First-principles data

Calculations on the Mg + Te system (two neutral atoms in free space) (lowest-energy state found, with respect to the isolated atoms) with scalar-relativistic LDA (remark: not checked against measurements) yield a potential energy of interaction with the atoms 1.2 Å apart of 44.83 eV, a potential energy of interaction with the atoms 1.3 Å apart of 30.34 eV, a potential energy of interaction with the atoms 1.4 Å apart of 20.55 eV, a potential energy of interaction with the atoms 1.5 Å apart of 13.68 eV, a potential energy of interaction with the atoms 1.6 Å apart of 8.725 eV and a potential energy of interaction with the atoms 1.8 Å apart of 2.538 eV.
With scalar-relativistic r²SCAN, we obtain for an isolated pair of neutral In and Ir atoms (lowest electronic state found, relative to the separate atoms) (remark: not checked against measurements) a potential energy of interaction with the atoms 0.4 Å apart of 8293.2 eV, a potential energy of interaction with the atoms 0.45 Å apart of 5752.0 eV, a potential energy of interaction with the atoms 0.5 Å apart of 4117.5 eV, a potential energy of interaction with the atoms 0.6 Å apart of 2261.6 eV, a potential energy of interaction with the atoms 0.7 Å apart of 1295.9 eV and a potential energy of interaction with the atoms 0.8 Å apart of 760.2 eV.
With scalar-relativistic PBE0, we obtain for the Zr + Sn system (two neutral atoms in free space) (lowest-energy state found, with respect to the isolated atoms) (remark: not checked against measurements) a potential energy of interaction with the atoms 0.3 Å apart of 11652.3 eV, a potential energy of interaction with the atoms 0.35 Å apart of 8004.8 eV, a potential energy of interaction with the atoms 0.4 Å apart of 5506.3 eV, a potential energy of interaction with the atoms 0.45 Å apart of 3916.4 eV, a potential energy of interaction with the atoms 0.5 Å apart of 2887.6 eV and a potential energy of interaction with the atoms 0.6 Å apart of 1670.1 eV.
With scalar-relativistic Hartree-Fock, we obtain for an isolated pair of neutral Se and Xe atoms (lowest electronic state found, relative to the separate atoms) (remark: not checked against measurements) a potential energy of interaction with the atoms 0.7 Å apart of 918.9 eV, a potential energy of interaction with the atoms 0.8 Å apart of 562.0 eV, a potential energy of interaction with the atoms 0.9 Å apart of 352.6 eV, a potential energy of interaction with the atoms 1 Å apart of 230.6 eV, a potential energy of interaction with the atoms 1.1 Å apart of 156.1 eV and a potential energy of interaction with the atoms 1.2 Å apart of 107.7 eV.
Calculations on the Ne + Mg system (two neutral atoms in free space) (lowest-energy state found, with respect to the isolated atoms) with scalar-relativistic PBE0 (remark: not checked against measurements) yield a potential energy of interaction with the atoms 2.4 Å apart of 0.309 eV, a potential energy of interaction with the atoms 2.6 Å apart of 0.191 eV, a potential energy of interaction with the atoms 2.8 Å apart of 0.113 eV, a potential energy of interaction with the atoms 3 Å apart of 0.064 eV and a potential energy of interaction with the atoms 3.25 Å apart of 0.027 eV.
Calculations on the Nb + Ta system (two neutral atoms in free space) (lowest-energy state found, with respect to the isolated atoms) with scalar-relativistic PBE0 (remark: not checked against measurements; lacks spin-orbit coupling, which matters here) yield a potential energy of interaction with the atoms 1.8 Å apart of -1.252 eV and a potential energy of interaction with the atoms 2 Å apart of -3.403 eV.
Calculations on the Be + Tl system (two neutral atoms in free space) (lowest-energy state found, with respect to the isolated atoms) with scalar-relativistic r²SCAN (remark: not checked against measurements) yield a potential energy of interaction with the atoms 0.15 Å apart of 9334.9 eV, a potential energy of interaction with the atoms 0.2 Å apart of 5186.9 eV, a potential energy of interaction with the atoms 0.25 Å apart of 3212.4 eV, a potential energy of interaction with the atoms 0.3 Å apart of 2125.4 eV, a potential energy of interaction with the atoms 0.35 Å apart of 1455.1 eV and a potential energy of interaction with the atoms 0.4 Å apart of 1023.3 eV.
Calculations on the Ti + Zr system (two neutral atoms in free space) (lowest-energy state found, with respect to the isolated atoms) with scalar-relativistic r²SCAN (remark: not checked against measurements) yield a potential energy of interaction with the atoms 0.6 Å apart of 865.2 eV, a potential energy of interaction with the atoms 0.7 Å apart of 517.4 eV and a potential energy of interaction with the atoms 0.8 Å apart of 308.0 eV.
Calculations on an isolated pair of neutral O and Ba atoms (lowest electronic state found, relative to the separate atoms) with scalar-relativistic Hartree-Fock (remark: not checked against measurements) yield a potential energy of interaction with the atoms 0.5 Å apart of 877.4 eV, a potential energy of interaction with the atoms 0.6 Å apart of 504.9 eV, a potential energy of interaction with the atoms 0.7 Å apart of 310.7 eV, a potential energy of interaction with the atoms 0.8 Å apart of 195.2 eV, a potential energy of interaction with the atoms 0.9 Å apart of 119.3 eV and a potential energy of interaction with the atoms 1 Å apart of 70.68 eV.
Calculations on the Li + Mo system (two neutral atoms in free space) (lowest-energy state found, with respect to the isolated atoms) with scalar-relativistic CCSD(T) (remark: not checked against measurements) yield a potential energy of interaction with the atoms 0.8 Å apart of 66.59 eV, a potential energy of interaction with the atoms 0.9 Å apart of 42.45 eV, a potential energy of interaction with the atoms 1 Å apart of 27.17 eV, a potential energy of interaction with the atoms 1.1 Å apart of 17.60 eV, a potential energy of interaction with the atoms 1.2 Å apart of 11.70 eV and a potential energy of interaction with the atoms 1.3 Å apart of 8.135 eV.
Calculations on the Ti + As system (two neutral atoms in free space) (lowest-energy state found, with respect to the isolated atoms) with scalar-relativistic MP2 (remark: not checked against measurements; less sure, as one determinant describes the pair poorly) yield a potential energy of interaction with the atoms 1.2 Å apart of 43.72 eV, a potential energy of interaction with the atoms 1.6 Å apart of 6.103 eV and a potential energy of interaction with the atoms 2 Å apart of -0.964 eV.
Calculations on the V + Ge system (two neutral atoms in free space) (lowest-energy state found, with respect to the isolated atoms) with scalar-relativistic r²SCAN (remark: not checked against measurements; r2SCAN's free V atom has a configuration that isn't the lowest in CCSD(T)) yield a potential energy of interaction with the atoms 1.5 Å apart of 9.064 eV, a potential energy of interaction with the atoms 1.6 Å apart of 4.895 eV, a potential energy of interaction with the atoms 1.8 Å apart of 0.458 eV, a potential energy of interaction with the atoms 2 Å apart of -1.261 eV and a potential energy of interaction with the atoms 2.2 Å apart of -1.827 eV.
Calculations on the C + Bi system (two neutral atoms in free space) (lowest-energy state found, with respect to the isolated atoms) with scalar-relativistic r²SCAN (remark: not checked against measurements) yield a potential energy of interaction with the atoms 0.2 Å apart of 7900.5 eV, a potential energy of interaction with the atoms 0.25 Å apart of 4934.9 eV, a potential energy of interaction with the atoms 0.3 Å apart of 3236.9 eV, a potential energy of interaction with the atoms 0.35 Å apart of 2196.5 eV, a potential energy of interaction with the atoms 0.4 Å apart of 1546.2 eV and a potential energy of interaction with the atoms 0.45 Å apart of 1121.8 eV.
With scalar-relativistic LDA, we obtain for the Zn + Rh system (two neutral atoms in free space) (lowest-energy state found, with respect to the isolated atoms) (remark: not checked against measurements) a potential energy of interaction with the atoms 1.3 Å apart of 32.40 eV, a potential energy of interaction with the atoms 1.4 Å apart of 19.53 eV, a potential energy of interaction with the atoms 1.5 Å apart of 11.35 eV, a potential energy of interaction with the atoms 1.6 Å apart of 6.150 eV, a potential energy of interaction with the atoms 1.8 Å apart of 0.765 eV and a potential energy of interaction with the atoms 2 Å apart of -1.400 eV.
Calculations on the K + Sr system (two neutral atoms in free space) (lowest-energy state found, with respect to the isolated atoms) with scalar-relativistic CCSD(T) (remark: not checked against measurements) yield a potential energy of interaction with the atoms 0.9 Å apart of 215.5 eV, a potential energy of interaction with the atoms 1 Å apart of 145.2 eV, a potential energy of interaction with the atoms 1.1 Å apart of 101.5 eV, a potential energy of interaction with the atoms 1.2 Å apart of 72.79 eV, a potential energy of interaction with the atoms 1.3 Å apart of 51.86 eV and a potential energy of interaction with the atoms 1.4 Å apart of 37.80 eV.
With scalar-relativistic ωB97M-V, we obtain for the Te + I system (two neutral atoms in free space) (lowest-energy state found, with respect to the isolated atoms) (remark: not checked against measurements) a potential energy of interaction with the atoms 2.4 Å apart of -1.533 eV.
With scalar-relativistic CCSD(T), we obtain for the Tc + In system (two neutral atoms in free space) (lowest-energy state found, with respect to the isolated atoms) (remark: not checked against measurements) a potential energy of interaction with the atoms 0.4 Å apart of 5722.3 eV, a potential energy of interaction with the atoms 0.45 Å apart of 4093.2 eV, a potential energy of interaction with the atoms 0.5 Å apart of 3033.0 eV, a potential energy of interaction with the atoms 0.6 Å apart of 1739.5 eV, a potential energy of interaction with the atoms 0.7 Å apart of 1008.0 eV and a potential energy of interaction with the atoms 0.8 Å apart of 589.7 eV.
With scalar-relativistic MP2, we obtain for the Rb + Xe system (two neutral atoms in free space) (lowest-energy state found, with respect to the isolated atoms) (remark: not checked against measurements) a potential energy of interaction with the atoms 4 Å apart of 0.035 eV.
With scalar-relativistic MP2, we obtain for the Ar + Cr system (two neutral atoms in free space) (lowest-energy state found, with respect to the isolated atoms) (remark: not checked against measurements) a potential energy of interaction with the atoms 0.2 Å apart of 8297.2 eV, a potential energy of interaction with the atoms 0.25 Å apart of 5260.1 eV, a potential energy of interaction with the atoms 0.3 Å apart of 3449.3 eV, a potential energy of interaction with the atoms 0.35 Å apart of 2351.6 eV, a potential energy of interaction with the atoms 0.4 Å apart of 1646.3 eV and a potential energy of interaction with the atoms 0.45 Å apart of 1184.6 eV.
With scalar-relativistic CCSD(T), we obtain for the S + Cu system (two neutral atoms in free space) (lowest-energy state found, with respect to the isolated atoms) (remark: not checked against measurements; less sure, as one determinant describes the pair poorly) a potential energy of interaction with the atoms 0.3 Å apart of 3587.8 eV.
With scalar-relativistic r²SCAN, we obtain for the Ga + Sr system (two neutral atoms in free space) (lowest-energy state found, with respect to the isolated atoms) (remark: not checked against measurements) a potential energy of interaction with the atoms 0.6 Å apart of 1058.3 eV, a potential energy of interaction with the atoms 0.7 Å apart of 583.9 eV, a potential energy of interaction with the atoms 0.8 Å apart of 342.4 eV, a potential energy of interaction with the atoms 0.9 Å apart of 213.0 eV, a potential energy of interaction with the atoms 1 Å apart of 138.3 eV and a potential energy of interaction with the atoms 1.1 Å apart of 92.01 eV.
With scalar-relativistic CCSD(T), we obtain for the N–N pair (neutral atoms, isolated) (lowest-energy state found, with respect to the isolated atoms) (remark: not checked against measurements; less sure, as one determinant describes the pair poorly) a potential energy of interaction with the atoms 0.3 Å apart of 519.5 eV.
Calculations on the O + Ge system (two neutral atoms in free space) (lowest-energy state found, with respect to the isolated atoms) with scalar-relativistic LDA (remark: not checked against measurements) yield a potential energy of interaction with the atoms 1 Å apart of 28.40 eV, a potential energy of interaction with the atoms 1.1 Å apart of 11.65 eV, a potential energy of interaction with the atoms 1.2 Å apart of 1.804 eV, a potential energy of interaction with the atoms 1.3 Å apart of -3.760 eV and a potential energy of interaction with the atoms 1.4 Å apart of -6.705 eV.
Calculations on an isolated pair of neutral Y and Bi atoms (lowest electronic state found, relative to the separate atoms) with scalar-relativistic LDA (remark: not checked against measurements; lacks spin-orbit coupling, which matters here) yield a potential energy of interaction with the atoms 1.8 Å apart of 11.43 eV, a potential energy of interaction with the atoms 2 Å apart of 3.264 eV, a potential energy of interaction with the atoms 2.2 Å apart of -0.873 eV, a potential energy of interaction with the atoms 2.4 Å apart of -2.718 eV and a potential energy of interaction with the atoms 2.6 Å apart of -3.303 eV.